Q: What does HSE12s give for Ca2La4Sn2CN (I4/mmm) (remark: doubtful: the cell and its end members may not have kept one structure)?
A: The alloy formation enthalpy from the P4/mmm parent compounds CaLa$_2$SnN and CaLa$_2$SnC is -11.38 meV/atom.